Simulation summary

Q: What does r²SCAN give for CuZnAlWN4 [I-4] (temperature: 300)?
A: The lattice thermal conductivity along the most conductive direction at 300 K (BTE, r2SCAN) is 12.40 W/mK, the κL (avg., isotopically pure, 300 K, r2SCAN-BTE) is 11.36 W/mK, the relative weight of four-phonon processes in the scattering of heat-conducting phonons at 300 K (r2SCAN Boltzmann transport) is 15.2 %, the phonon mean free path at 50% cumulative lattice thermal conductivity at 300 K (BTE, r2SCAN) is 151.3 nm, the r2SCAN-BTE κl ∥ a at 300 K is 10.69 W/mK and the κ_lat,b (300 K, BTE, r2SCAN) is 10.69 W/mK.

Q: What does r²SCAN give for tetragonal Ta6Cs8O19 [I4/m] (temperature: 300)?
A: The lattice thermal conductivity along the most conductive direction at 300 K (BTE, r2SCAN) is 0.54 W/mK, the κL (avg., isotopically pure, 300 K, r2SCAN-BTE) is 0.51 W/mK, the relative weight of four-phonon processes in the scattering of heat-conducting phonons at 300 K (r2SCAN Boltzmann transport) is 13.0 %, the phonon mean free path at 50% cumulative lattice thermal conductivity at 300 K (BTE, r2SCAN) is 8.1 nm, the r2SCAN-BTE κl ∥ a at 300 K is 0.50 W/mK and the κ_lat,b (300 K, BTE, r2SCAN) is 0.50 W/mK.